MoO2Br2(a) + SiH3(a) → MoO2Br(a) + SiH3Br(a) on a Mo(110) surface | harmonic transition-state theory on r²SCAN+rVV10//rev-vdW-DF2 (remark: the same calculation in rev-vdW-DF2 missed its lab check on barriers; a much lower path may exist; only an estimate, as no saddle converged; further bonds break past the saddle) | log10 k_fwd (s⁻¹ per site, unit coverages) at 200 °C -41.7 | log10 k_fwd (s⁻¹ per site, unit coverages) at 300 °C -31.8 | log10 k_fwd (s⁻¹ per site, unit coverages) at 400 °C -24.8 | log10 of the reverse rate constant in s⁻¹ at 300 °C, per site at unit coverages -22.9
transfer of the cyclic CCHCHCHCH ligand from adsorbed Ir(cyclo[CCHCHCHCH])(CO)2 to the Ir(111) surface, giving Ir(CO)2* and cyclo[CCHCHCHCH]* | harmonic transition-state theory on RPBE//rev-vdW-DF2 | base-10 logarithm of the forward reaction rate constant in s⁻¹ at 200 °C 7.0 | base-10 logarithm of the forward reaction rate constant in s⁻¹ at 300 °C 8.2 | base-10 logarithm of the forward reaction rate constant in s⁻¹ at 400 °C 9.0 | log10 of the reverse rate constant in s⁻¹ at 300 °C, per site at unit coverages 12.1
splitting of adsorbed SiBr3I into adsorbed SiBr3 and one iodine adatom on the silicon-terminated (210) face of TiSi (axis lengths b < c < a) | harmonic transition-state theory on rev-vdW-DF2 (remark: this method missed its lab check on barriers; it probably has a faster way to split; DFT didn't follow the whole path) | base-10 logarithm of the forward reaction rate constant in s⁻¹ at 200 °C 11.5 | base-10 logarithm of the forward reaction rate constant in s⁻¹ at 300 °C 11.7 | base-10 logarithm of the forward reaction rate constant in s⁻¹ at 400 °C 11.9 | log10 of the reverse rate constant in s⁻¹ at 300 °C, per site at unit coverages -5.9 | common logarithm of the reaction probability per molecule striking the surface from the gas at 300 °C 0.0
bond-breaking step that turns adsorbed SiCl3CH3 into adsorbed SiCl2CH3 plus chlorine adatom on Co/Si-terminated CoSi(100) | harmonic transition-state theory on optB88-vdW//rev-vdW-DF2 (remark: the same calculation in rev-vdW-DF2 missed its lab check on barriers; an adsorbed state has a lower form, perhaps behind a barrier; DFT didn't follow the whole path) | base-10 logarithm of the forward reaction rate constant in s⁻¹ at 200 °C 8.7 | base-10 logarithm of the forward reaction rate constant in s⁻¹ at 300 °C 9.4 | base-10 logarithm of the forward reaction rate constant in s⁻¹ at 400 °C 9.8
the reaction cyclo[CCCH(O)CHCHCH]* → CCHCHCHCH(C)O* on Ru(10-15) | harmonic transition-state theory on rev-vdW-DF2 (remark: this method missed its lab check on barriers) | base-10 logarithm of the forward reaction rate constant in s⁻¹ at 200 °C 6.3 | base-10 logarithm of the forward reaction rate constant in s⁻¹ at 300 °C 7.5 | base-10 logarithm of the forward reaction rate constant in s⁻¹ at 400 °C 8.3 | log10(k_rev/s⁻¹) at 300 °C 3.7
RuCl3* ⟶ RuCl2* + Cl* dissociation on the mixed Ru/Si-terminated (110) facet of RuSi (CsCl type) | harmonic transition-state theory on RPBE//rev-vdW-DF2 (remark: the saddle has no imaginary mode on a rigid slab) | base-10 logarithm of the forward reaction rate constant in s⁻¹ at 200 °C 7.8 | base-10 logarithm of the forward reaction rate constant in s⁻¹ at 300 °C 8.7 | base-10 logarithm of the forward reaction rate constant in s⁻¹ at 400 °C 9.4 | log10 of the reverse rate constant in s⁻¹ at 300 °C, per site at unit coverages 7.4
Al(CH3)3I* + TaI4* → Al(CH3)2I* + Ta(CH3)I4* step on the (110) surface of Al3Ta with Al termination | harmonic transition-state theory on optB88-vdW//rev-vdW-DF2 (remark: the same calculation in rev-vdW-DF2 missed its lab check on barriers; only an estimate, as no saddle converged; further bonds break past the saddle) | log10 k_fwd (s⁻¹ per site, unit coverages) at 200 °C -2.0 | log10 k_fwd (s⁻¹ per site, unit coverages) at 300 °C 0.4 | log10 k_fwd (s⁻¹ per site, unit coverages) at 400 °C 2.1 | log10 of the reverse rate constant in s⁻¹ at 300 °C, per site at unit coverages 6.8
dissociation of adsorbed H2O into adsorbed OH and H on Co(0001) | harmonic transition-state theory on rev-vdW-DF2 (remark: this method missed its lab check on barriers) | base-10 logarithm of the forward reaction rate constant in s⁻¹ at 200 °C 4.8 | base-10 logarithm of the forward reaction rate constant in s⁻¹ at 300 °C 6.1 | base-10 logarithm of the forward reaction rate constant in s⁻¹ at 400 °C 7.0 | log10 of the reverse rate constant in s⁻¹ at 300 °C, per site at unit coverages 0.7 | common logarithm of the reaction probability per molecule striking the surface from the gas at 300 °C -5.3
CF3C(O)CC(O)CF(O)O* → CF3C(O)CCO* + OCFO* on Cu(111) | harmonic transition-state theory on RPBE//rev-vdW-DF2 | base-10 logarithm of the forward reaction rate constant in s⁻¹ at 200 °C 10.2 | base-10 logarithm of the forward reaction rate constant in s⁻¹ at 300 °C 10.8 | base-10 logarithm of the forward reaction rate constant in s⁻¹ at 400 °C 11.2 | log10 of the reverse rate constant in s⁻¹ at 300 °C, per site at unit coverages -10.2
reaction cyclo[CH2CH2CH2CHCHCH]* → chd* + H* on Mo/N-terminated β-Mo2N(001), chd: 1,3-cyclohexadiene | harmonic transition-state theory on RPBE//rev-vdW-DF2 | base-10 logarithm of the forward reaction rate constant in s⁻¹ at 200 °C 10.0 | base-10 logarithm of the forward reaction rate constant in s⁻¹ at 300 °C 10.6 | base-10 logarithm of the forward reaction rate constant in s⁻¹ at 400 °C 11.0 | log10 of the reverse rate constant in s⁻¹ at 300 °C, per site at unit coverages 6.7
SiCl2F(ads) → SiCl2(ads) + F(ads) on Si-terminated IrSi(011) (axes b < a < c) | harmonic transition-state theory on optB88-vdW//rev-vdW-DF2 (remark: the same calculation in rev-vdW-DF2 missed its lab check on barriers) | base-10 logarithm of the forward reaction rate constant in s⁻¹ at 200 °C 9.0 | base-10 logarithm of the forward reaction rate constant in s⁻¹ at 300 °C 9.6 | base-10 logarithm of the forward reaction rate constant in s⁻¹ at 400 °C 10.0 | log10 of the reverse rate constant in s⁻¹ at 300 °C, per site at unit coverages 5.2
SiH3F_ads → SiH3_ads + F_ads on silicon-terminated tetragonal WSi2(112) | harmonic transition-state theory on r²SCAN+rVV10//rev-vdW-DF2 (remark: the same calculation in rev-vdW-DF2 missed its lab check on barriers) | base-10 logarithm of the forward reaction rate constant in s⁻¹ at 200 °C 4.8 | base-10 logarithm of the forward reaction rate constant in s⁻¹ at 300 °C 5.9 | base-10 logarithm of the forward reaction rate constant in s⁻¹ at 400 °C 6.6 | log10 of the reverse rate constant in s⁻¹ at 300 °C, per site at unit coverages -5.9 | common logarithm of the reaction probability per molecule striking the surface from the gas at 300 °C -6.6
CNH(a) → NH(a) + C(a) on the nickel (111) surface | harmonic transition-state theory on RPBE//rev-vdW-DF2 | base-10 logarithm of the forward reaction rate constant in s⁻¹ at 200 °C -8.4 | base-10 logarithm of the forward reaction rate constant in s⁻¹ at 300 °C -5.0 | base-10 logarithm of the forward reaction rate constant in s⁻¹ at 400 °C -2.5 | log10 of the reverse rate constant in s⁻¹ at 300 °C, per site at unit coverages 1.0
CH2CH* → CH2* + CH* on Rh(211) | harmonic transition-state theory on optB88-vdW//rev-vdW-DF2 (remark: the same calculation in rev-vdW-DF2 missed its lab check on barriers) | base-10 logarithm of the forward reaction rate constant in s⁻¹ at 200 °C 1.7 | base-10 logarithm of the forward reaction rate constant in s⁻¹ at 300 °C 3.6 | base-10 logarithm of the forward reaction rate constant in s⁻¹ at 400 °C 5.0 | log10 of the reverse rate constant in s⁻¹ at 300 °C, per site at unit coverages 1.5
the reaction TiBr4* → TiBr3* + Br* on Si/Ti-terminated C54-TiSi2(131) (axes a < b < c) | harmonic transition-state theory on optB88-vdW//rev-vdW-DF2 (remark: the same calculation in rev-vdW-DF2 missed its lab check on barriers; it probably has a faster way to split) | base-10 logarithm of the forward reaction rate constant in s⁻¹ at 200 °C 10.3 | base-10 logarithm of the forward reaction rate constant in s⁻¹ at 300 °C 10.7 | base-10 logarithm of the forward reaction rate constant in s⁻¹ at 400 °C 11.0 | log10 of the reverse rate constant in s⁻¹ at 300 °C, per site at unit coverages 1.6 | common logarithm of the reaction probability per molecule striking the surface from the gas at 300 °C 0.0
reaction H2* + Br* → HBr* + H* on Si-terminated hexagonal MoSi2(10-11) | harmonic transition-state theory on RPBE//rev-vdW-DF2 (remark: the surface itself rearranges; DFT didn't follow the whole path) | log10 k_fwd (s⁻¹ per site, unit coverages) at 200 °C -3.0 | log10 k_fwd (s⁻¹ per site, unit coverages) at 300 °C -0.8 | log10 k_fwd (s⁻¹ per site, unit coverages) at 400 °C 0.7
reaction Ta(NH2)* → Ta* + NH2* on N-terminated ε-TaN(10-11) | harmonic transition-state theory on r²SCAN+rVV10//rev-vdW-DF2 (remark: the same calculation in rev-vdW-DF2 missed its lab check on barriers) | base-10 logarithm of the forward reaction rate constant in s⁻¹ at 200 °C 1.7 | base-10 logarithm of the forward reaction rate constant in s⁻¹ at 300 °C 3.7 | base-10 logarithm of the forward reaction rate constant in s⁻¹ at 400 °C 5.1 | log10 of the reverse rate constant in s⁻¹ at 300 °C, per site at unit coverages 5.9
decomposition of adsorbed SiClN(C(CH3)(NCH(CH3)2))(CH(CH3)2) to adsorbed N,N'-diisopropylacetamidinate and adsorbed SiCl on the Ni termination of δ-Ni2Si(100) (indexed with b < a < c), iPr-amd: N,N'-diisopropylacetamidinate | harmonic transition-state theory on RPBE//rev-vdW-DF2 | base-10 logarithm of the forward reaction rate constant in s⁻¹ at 200 °C 4.0 | base-10 logarithm of the forward reaction rate constant in s⁻¹ at 300 °C 5.5 | base-10 logarithm of the forward reaction rate constant in s⁻¹ at 400 °C 6.5 | log10 of the reverse rate constant in s⁻¹ at 300 °C, per site at unit coverages 4.4
elementary step CH3CH* → CH3* + CH* on RhAl(110) with mixed Al/Rh termination | harmonic transition-state theory on RPBE//rev-vdW-DF2 | base-10 logarithm of the forward reaction rate constant in s⁻¹ at 200 °C -1.0 | base-10 logarithm of the forward reaction rate constant in s⁻¹ at 300 °C 1.5 | base-10 logarithm of the forward reaction rate constant in s⁻¹ at 400 °C 3.3 | log10 of the reverse rate constant in s⁻¹ at 300 °C, per site at unit coverages 6.2
reaction Ni(CH2CHCH2)(Cp)* → Ni(CH2CHCH)(Cp)* + H* on Si-terminated NiSi2(111) | harmonic transition-state theory on r²SCAN+rVV10//rev-vdW-DF2 (remark: the same calculation in rev-vdW-DF2 missed its lab check on barriers) | base-10 logarithm of the forward reaction rate constant in s⁻¹ at 200 °C 0.0 | base-10 logarithm of the forward reaction rate constant in s⁻¹ at 300 °C 2.3 | base-10 logarithm of the forward reaction rate constant in s⁻¹ at 400 °C 3.8 | log10 of the reverse rate constant in s⁻¹ at 300 °C, per site at unit coverages -3.3 | common logarithm of the reaction probability per molecule striking the surface from the gas at 300 °C -0.1
reaction CH3* → CH2* + H* on Si-terminated ZrSi2(021) (axes c < a < b) | harmonic transition-state theory on r²SCAN+rVV10//rev-vdW-DF2 (remark: the same calculation in rev-vdW-DF2 missed its lab check on barriers) | base-10 logarithm of the forward reaction rate constant in s⁻¹ at 200 °C 2.0 | base-10 logarithm of the forward reaction rate constant in s⁻¹ at 300 °C 3.8 | base-10 logarithm of the forward reaction rate constant in s⁻¹ at 400 °C 5.2 | log10 of the reverse rate constant in s⁻¹ at 300 °C, per site at unit coverages 5.7
SiH3I(ads) → SiH3(ads) + I(ads) on Si-terminated PtSi(011) (axes b < a < c) | harmonic transition-state theory on rev-vdW-DF2 (remark: this method missed its lab check on barriers) | base-10 logarithm of the forward reaction rate constant in s⁻¹ at 200 °C 11.0 | base-10 logarithm of the forward reaction rate constant in s⁻¹ at 300 °C 11.2 | base-10 logarithm of the forward reaction rate constant in s⁻¹ at 400 °C 11.3 | log10 of the reverse rate constant in s⁻¹ at 300 °C, per site at unit coverages -0.6 | common logarithm of the reaction probability per molecule striking the surface from the gas at 300 °C -0.6
CH3C(CH2)CH3(a) → CH3C(CH)CH3(a) + H(a) on the Al-terminated (110) face of Al3Ti | harmonic transition-state theory on r²SCAN+rVV10//rev-vdW-DF2 (remark: the same calculation in rev-vdW-DF2 missed its lab check on barriers; the surface itself rearranges) | base-10 logarithm of the forward reaction rate constant in s⁻¹ at 200 °C 0.1 | base-10 logarithm of the forward reaction rate constant in s⁻¹ at 300 °C 2.0 | base-10 logarithm of the forward reaction rate constant in s⁻¹ at 400 °C 3.3 | log10 of the reverse rate constant in s⁻¹ at 300 °C, per site at unit coverages 2.7 | common logarithm of the reaction probability per molecule striking the surface from the gas at 300 °C -9.3
bond-breaking step that turns adsorbed CH2N into adsorbed HCN plus hydrogen adatom on Al/Sc-terminated Al3Sc(111) | harmonic transition-state theory on RPBE//rev-vdW-DF2 | base-10 logarithm of the forward reaction rate constant in s⁻¹ at 200 °C 2.7 | base-10 logarithm of the forward reaction rate constant in s⁻¹ at 300 °C 4.5 | base-10 logarithm of the forward reaction rate constant in s⁻¹ at 400 °C 5.7 | log10 of the reverse rate constant in s⁻¹ at 300 °C, per site at unit coverages 7.5
the reaction SiBrCl3* → SiBrCl2* + Cl* on Si-terminated Mo5Si3(110) | harmonic transition-state theory on r²SCAN+rVV10//rev-vdW-DF2 (remark: the same calculation in rev-vdW-DF2 missed its lab check on barriers) | base-10 logarithm of the forward reaction rate constant in s⁻¹ at 200 °C 5.7 | base-10 logarithm of the forward reaction rate constant in s⁻¹ at 300 °C 6.8 | base-10 logarithm of the forward reaction rate constant in s⁻¹ at 400 °C 7.7 | log10 of the reverse rate constant in s⁻¹ at 300 °C, per site at unit coverages -6.5 | common logarithm of the reaction probability per molecule striking the surface from the gas at 300 °C -6.0